{"formula": "BaMnO₂", "sg": "Cmcm", "case": "at the lattice parameters of BaCuO₂", "xc": "HSE06", "density of electronic states g(E) within roughly 0.2 eV on either side of the Fermi level [states/eV per atom]": 0.141, "spin polarization P close to the Fermi level [%]": -17.88, "largest on-site spin moment [μ_B]": 3.517}
{"formula": "AgInSn", "sg": "R-3m", "case": "on the lattice of AgAuSn", "xc": "r²SCAN", "density of electronic states g(E) within roughly 0.2 eV on either side of the Fermi level [states/eV per atom]": 0.384, "intraband plasma frequency ωp (isotropic average) [eV]": 7.102, "bare in-plane plasma frequency ωp,ab [eV]": 6.753, "intraband plasma frequency ωp (E ∥ c) [eV]": 7.754, "direction-averaged resistivity scaling figure of merit (ρ0λ) [10⁻¹⁶ Ω m²]": 11.03, "basal-plane resistivity scaling figure of merit (ρ0λ) [10⁻¹⁶ Ω m²]": 11.66}
{"formula": "Ti2CuPb", "sg": "P4/mmm", "xc": "r²SCAN+SOC", "density of electronic states g(E) within roughly 0.2 eV on either side of the Fermi level [states/eV per atom]": 0.949}
{"formula": "ZrMoSe3Te", "sg": "P3m1", "case": "+1% biaxial strain in the (0001) plane, other dimensions held", "xc": "OFR2", "density of electronic states g(E) within roughly 0.2 eV on either side of the Fermi level [states/eV per atom]": 0.338}
{"formula": "NbS2", "sg": "R-3m", "case": "at 1 GPa", "xc": "rVV10", "density of electronic states g(E) within roughly 0.2 eV on either side of the Fermi level [states/eV per atom]": 0.647, "⟨vF⟩ [10⁵ m/s]": 4.116}
{"formula": "SnSiC", "sg": "Cm", "case": "on the lattice of GeSiC", "xc": "PBEsol", "density of electronic states g(E) within roughly 0.2 eV on either side of the Fermi level [states/eV per atom]": 0.240}
{"formula": "hexagonal close-packed Al", "case": "-0.8% [0001] uniaxial strain", "xc": "HISS", "remark": "doubtful: the k-mesh, or the interpolation on it, may be too coarse", "density of electronic states g(E) within roughly 0.2 eV on either side of the Fermi level [states/eV per atom]": 0.351}
{"formula": "Y₃Co₂Ga", "sg": "P4/mmm", "xc": "HSE06", "density of electronic states g(E) within roughly 0.2 eV on either side of the Fermi level [states/eV per atom]": 0.405, "spin polarization P close to the Fermi level [%]": 2.97, "largest on-site spin moment [μ_B]": 1.702}
{"formula": "HfRu₂In", "sg": "Fm3̄m", "xc": "HISS", "density of electronic states g(E) within roughly 0.2 eV on either side of the Fermi level [states/eV per atom]": 0.536, "⟨vF⟩ [10⁵ m/s]": 4.757}
{"formula": "LaAgSi", "sg": "I4₁md", "case": "-1.2% (001) biaxial strain", "xc": "HSE06", "density of electronic states g(E) within roughly 0.2 eV on either side of the Fermi level [states/eV per atom]": 0.518, "strain energy [meV/atom]": 3.294, "direction-averaged in-plane stress σip (positive for tension) [GPa]": -1.922}
{"formula": "Hg₃Cu", "sg": "I4/mmm", "xc": "r²SCAN", "density of electronic states g(E) within roughly 0.2 eV on either side of the Fermi level [states/eV per atom]": 0.315}
{"formula": "Nb2Pd", "sg": "Fmmm", "case": "-1% biaxial strain in the (100) plane", "xc": "rev-vdW-DF2", "density of electronic states g(E) within roughly 0.2 eV on either side of the Fermi level [states/eV per atom]": 0.698, "⟨vF⟩ [10⁵ m/s]": 5.063, "strain energy [meV/atom]": 1.530, "direction-averaged in-plane stress σip (positive for tension) [GPa]": -1.459}
{"formula": "C4SiGe3", "sg": "R3m", "xc": "PBEsol", "density of electronic states g(E) within roughly 0.2 eV on either side of the Fermi level [states/eV per atom]": 0.201}
{"formula": "In₂PdNi", "sg": "P4/mmm", "case": "sheared by +2.25% between the [001] and [100] axes", "xc": "LDA", "density of electronic states g(E) within roughly 0.2 eV on either side of the Fermi level [states/eV per atom]": 0.387, "⟨vF⟩ [10⁵ m/s]": 8.064, "strain energy [meV/atom]": 1.689, "τ_shear [GPa]": 1.544}
{"formula": "antiperovskite Ni₃ZnC", "case": "-0.8% (001) biaxial strain", "xc": "HSE06", "density of electronic states g(E) within roughly 0.2 eV on either side of the Fermi level [states/eV per atom]": 0.586, "strain energy [meV/atom]": 1.756, "direction-averaged in-plane stress σip (positive for tension) [GPa]": -3.226}
{"formula": "Y2RuFeZn", "sg": "Imm2", "xc": "PBEsol+SOC", "density of electronic states g(E) within roughly 0.2 eV on either side of the Fermi level [states/eV per atom]": 0.809, "largest on-site spin moment [μ_B]": 1.941, "maximum on-site orbital magnetic moment (absolute value) [μ_B]": 0.063}
{"formula": "PtGeTe", "sg": "Pmn2₁", "xc": "PBEsol", "density of electronic states g(E) within roughly 0.2 eV on either side of the Fermi level [states/eV per atom]": 0.166, "Hill shear modulus [GPa]": 54.51, "VRH Young's modulus [GPa]": 141.7, "intraband plasma frequency ωp (isotropic average) [eV]": 2.261, "direction-averaged resistivity scaling figure of merit (ρ0λ) [10⁻¹⁶ Ω m²]": 57.25, "νH": 0.299}
{"formula": "Ti₂C", "sg": "P3̄m1", "xc": "HSEsol", "density of electronic states g(E) within roughly 0.2 eV on either side of the Fermi level [states/eV per atom]": 0.403}
{"formula": "LaAg₂GeSi", "sg": "I4mm", "case": "-1.2% (001) biaxial strain", "xc": "rev-vdW-DF2", "density of electronic states g(E) within roughly 0.2 eV on either side of the Fermi level [states/eV per atom]": 0.246}
{"formula": "Hf4NiGe", "sg": "I422", "xc": "optB88-vdW", "remark": "doubtful: the average over energy may be far from the value at the Fermi level itself, and can even change the other way", "density of electronic states g(E) within roughly 0.2 eV on either side of the Fermi level [states/eV per atom]": 1.151}
{"formula": "WMoSn", "sg": "I4/mmm", "case": "(001) in-plane biaxial strain of +1%, no out-of-plane cell relaxation", "xc": "WC", "density of electronic states g(E) within roughly 0.2 eV on either side of the Fermi level [states/eV per atom]": 0.366}
{"formula": "TiOs2Sn", "sg": "Fm-3m", "case": "on the lattice of TiOs2Ge", "xc": "rSCAN", "density of electronic states g(E) within roughly 0.2 eV on either side of the Fermi level [states/eV per atom]": 0.034}
{"formula": "ZrRuPdGa", "sg": "F4̄3m", "case": "at the lattice parameters of ZrRuCoGa", "xc": "PBEsol", "density of electronic states g(E) within roughly 0.2 eV on either side of the Fermi level [states/eV per atom]": 0.638, "⟨vF⟩ [10⁵ m/s]": 3.955, "intraband plasma frequency ωp (isotropic average) [eV]": 4.509, "direction-averaged resistivity scaling figure of merit (ρ0λ) [10⁻¹⁶ Ω m²]": 10.37}
{"formula": "ScRuRh2B", "sg": "P4/mmm", "xc": "PBEsol", "density of electronic states g(E) within roughly 0.2 eV on either side of the Fermi level [states/eV per atom]": 0.507, "Hill shear modulus [GPa]": 127.4, "VRH Young's modulus [GPa]": 321.0, "elastic stiffness constant C11 [GPa]": 459.8, "elastic stiffness constant C12 [GPa]": 106.7, "elastic stiffness constant C13 [GPa]": 101.2}
{"formula": "Mo₄W₃Al", "sg": "Pmmm", "xc": "HSE06", "density of electronic states g(E) within roughly 0.2 eV on either side of the Fermi level [states/eV per atom]": 0.631}
{"formula": "WCu2", "sg": "I4/mmm", "xc": "BEEF-vdW", "density of electronic states g(E) within roughly 0.2 eV on either side of the Fermi level [states/eV per atom]": 0.574, "⟨vF⟩ [10⁵ m/s]": 5.172}
{"formula": "Co₂SiGe₂", "sg": "P3̄m1", "xc": "BLYP", "density of electronic states g(E) within roughly 0.2 eV on either side of the Fermi level [states/eV per atom]": 0.603}
{"formula": "Au5Cu", "sg": "P4/mmm", "xc": "r²SCAN+D4+SOC", "density of electronic states g(E) within roughly 0.2 eV on either side of the Fermi level [states/eV per atom]": 0.262}
{"formula": "Cu", "sg": "Fm3̄m", "xc": "LAK", "density of electronic states g(E) within roughly 0.2 eV on either side of the Fermi level [states/eV per atom]": 0.291, "⟨vF⟩ [10⁵ m/s]": 11.43}
{"formula": "V2PtSi2", "sg": "Immm", "xc": "r²SCAN+rVV10", "density of electronic states g(E) within roughly 0.2 eV on either side of the Fermi level [states/eV per atom]": 0.606}
{"formula": "hcp Ag", "sg": "P63/mmc", "case": "+0.75% shear strain between [11-20] and [0001]", "xc": "SCC-DFTB (tight binding)", "density of electronic states g(E) within roughly 0.2 eV on either side of the Fermi level [states/eV per atom]": 0.344, "⟨vF⟩ [10⁵ m/s]": 11.45, "strain energy [meV/atom]": 0.001, "τ_shear [GPa]": 0.051}
{"formula": "Sc₄O", "sg": "Pm3̄m", "xc": "OFR2", "density of electronic states g(E) within roughly 0.2 eV on either side of the Fermi level [states/eV per atom]": 1.790}